Calculated properties

rutile SnO2 in P42/mnm, (001) surface, 8.1 Å film by r2SCAN (remark: doubtful: it includes the strain energy of another functional's geometry) => surface energy per unit area 2.26 J/m²
In8Al4P10SbAs in Cm, No. 8 by PBEsol => average nearest-neighbor distance around As (CN = 4) 2.579 Å, average nearest-neighbor distance around Sb (CN = 4) 2.696 Å